A neutral vacant zinc site ($\mathrm{Va_{Zn}}$) (site 2 of 3) in Ir$_{6}$Zn$_{5}$Ge (Cmmm, #65) (36 atoms per supercell) was studied in r2SCAN+SOC, where its density of states within about 0.4 eV of the Fermi level equals 0.597 states/eV per atom. Within DFT-PBEsol, an yttrium atom occupying a scandium lattice site ($\mathrm{Y_{Sc}}$) (11-fold site) in Sc$_{6}$WSb$_{2}$ (P31m, #157) (1 out of 18) is found to have a substitution energy of -0.18 eV. A 2D sheet of As$_{2}$O$_{3}$ (C2, #5) (number of layers: 3) was studied in rVV10, where its hole mass (harmonic mean over directions) equals 1.341 m_e. Within DFT-HSE06, a neutral vacant ruthenium site ($\mathrm{Va_{Ru}}$) in Hf$_{2}$Ru$_{6}$C (Fm$\bar{3}$m, #225) (36 atoms per supercell) is found to have a density of states within about 0.4 eV of the Fermi level of 0.563 states/eV per atom. Within rev-vdW-DF2, the (100) surface of Ni3Ge (I4/mmm) (3.6 Å film) (remark: doubtful: it includes the strain energy of another functional's geometry) is found to have a surface energy of 2.06 J/m2. The (100) surface of K2ZnF4 (I4/mmm) (10.2 Å film) was studied in r2SCAN+D3(BJ), where its surface energy equals 0.54 J/m2. A selenium atom occupying an antimony lattice site ($\mathrm{Se_{Sb}}$) in Ga$_{4}$NP$_{2}$Sb (Pmm2, #25) (1 out of 4) was studied in r2SCAN+SOC, where its density of states within about 0.4 eV of the Fermi level equals 0.120 states/eV per atom. Within PET-MAD-S 1.6 (machine-learned potential), W$_{9}$Tl$_{2}$Si$_{16}$ (P1, #1) (dopants on mutually distant sites) is found to have an interaction energy of the pair (negative for attraction) of -0.290 eV. the In$_{2}$PAs (100) surface (Pmn2$_{1}$, #31) (6.3 Å thick layer) was studied in HISS, where its ionization energy equals 5.69 eV. Within DFT-HSE06, a gallium atom occupying a silicon lattice site ($\mathrm{Ga_{Si}}$) in YRh$_{4}$Si$_{2}$ (P4$_{2}$/mnm, #136) (1 out of 8) (remark: doubtful: it includes the strain energy of another functional's geometry) is found to have a substitution energy of 1.00 eV. Within HSE12s, the Sc$_{2}$RuCo (110) surface (Fm$\bar{3}$m, #225) (4.4 Å thick layer) is found to have a density of states within about 0.2 eV of the Fermi level of 0.645 states/eV per atom, a spin polarisation near the Fermi level of -36.32 % and a largest spin moment on one atom of 1.940 μB. A neutral vacant iron site ($\mathrm{Va_{Fe}}$) in TaRuFeAl (F$\bar{4}$3m, #216) (32 atoms per supercell) was studied in DFT-r2SCAN (remark: doubtful: the moment doesn't fit the electron count, so bands are partly filled on this k-mesh), where its calculated widest gap near the Fermi level equals 0.378 eV and its calculated gap between filled and empty levels equals 0.000 eV. Within HISS, Sc$_{2}$In$_{3}$N$_{5}$ (R3m, #160) is found to have a mean electron effective mass of 0.23 m_e. Within DFT-r2SCAN, a neutral vacant oxygen site ($\mathrm{Va_{O}}$) in calcite-type TiBO$_{3}$ (40 atoms per supercell) is found to have a spin polarisation near the Fermi level of 99.00 %, a net spin moment of the cell of 8 μB and a largest spin moment on one atom of 0.823 μB. A phosphorus atom occupying an arsenic lattice site ($\mathrm{P_{As}}$) (4-fold site) in Na$_{3}$Ca$_{3}$AlAs$_{4}$ (P6$_{3}$mc, #186) (1 out of 16) was studied in r2SCAN50, where its calculated widest gap near the Fermi level equals 3.659 eV and its calculated gap between filled and empty levels equals 3.659 eV. Within DFT-HSE06, a sulfur atom occupying an oxygen lattice site ($\mathrm{S_{O}}$) (site 2 of 3) in Pb$_{3}$Hf$_{2}$SnO$_{9}$ (P3m1, #156) (1 out of 18) (remark: doubtful: it includes the strain energy of another functional's geometry) is found to have a substitution energy of 3.18 eV. Within DFT-PBEsol, the Ag$_{3}$Sn (100) surface (I4/mmm, #139) (8.4 Å thick layer) is found to have a surface energy of 0.93 J/m2. Within DSH, TeAsI (P2$_{1}$/m, #11) is found to have a calculated widest gap near the Fermi level of 1.265 eV and a calculated gap between filled and empty levels of 1.265 eV. Within DFT-r2SCAN, the YPt$_{2}$In (010) surface (P2$_{1}$/m, #11) (6.5 Å thick layer) is found to have a surface energy of 1.39 J/m2. Within OFR2, a gold atom occupying a tin lattice site ($\mathrm{Au_{Sn}}$) in PbSn$_{2}$HgTe$_{4}$ (Pmmm, #47) (1 out of 8) is found to have a density of states within about 0.4 eV of the Fermi level of 0.336 states/eV per atom. Within r2SCAN+rVV10, a bromine atom occupying a sulfur lattice site ($\mathrm{Br_{S}}$) (site 4 of 4) in RbIn$_{5}$S$_{8}$ (C2/m, #12) (1 out of 16) is found to have a calculated widest gap near the Fermi level of 1.777 eV and a calculated gap between filled and empty levels of 0.000 eV. The (010) surface plane of monoclinic Ga2 S1 Se1 Te1 (Cc, no. 9) (6.9 Å slab) was studied in DFT-PBEsol, where its ionization energy equals 5.38 eV. Within DFT-HSE06, the BaVSn$_{2}$F$_{8}$ (010) surface (P$\bar{1}$, #2) (5.5 Å thick layer) is found to have a largest spin moment on one atom of 2.276 μB. Within DFT-HSE06, Pb substituting for Mg in MgPtPdAu (Pmmm) (1 in 8) is found to have a substitution energy of 1.11 eV. Within DFT-r2SCAN, the (11-20) surface of Ti2Co3Al2 (R3m) (6.9 Å film) (remark: doubtful: the cells may differ in a second way, such as a distortion that only some of them made, so their differences needn't come from the stated change) is found to have a surface energy of 1.53 J/m2. Within r2SCAN+rVV10, a sheet of CoSeS (P3m1) (2 layers) is found to have a cleavage energy of 0.66 J/m2. Within DFT-PBEsol, the MoCr$_{2}$ (10$\bar{1}$0) surface (P6$_{3}$/mmc, #194) (12.4 Å thick layer) is found to have a work function of 4.56 eV. A titanium atom occupying a zirconium lattice site ($\mathrm{Ti_{Zr}}$) in ZrRuRhGa (F$\bar{4}$3m, #216) (1 out of 8) was studied in DFT-HSE06, where its substitution energy equals -0.11 eV. A platinum atom occupying a copper lattice site ($\mathrm{Pt_{Cu}}$) in Cu$_{3}$Sn (P6$_{3}$/mmc, #194) (5.56% Pt doping) was studied in DFT-PBEsol, where its density of states within about 0.4 eV of the Fermi level equals 0.284 states/eV per atom. Within SevenNet-l3i5 (machine-learned potential), a neutral Au-on-Pd antisite (site 2 of 4) in CrPd9Au2 (P4/mmm) (24-atom cell, from the pure elements) (remark: not the ground state) is found to have a formation energy of -0.15 eV. the Cs$_{2}$SiH$_{2}$F$_{4}$ (010) surface (C2/m, #12) (11.8 Å thick layer) was studied in r2SCAN-L, where its electron affinity equals 1.16 eV. Within DFT-r2SCAN, the (100) surface of AgCuSn (I4/mmm) (4.1 Å film) is found to have a work function of 4.39 eV.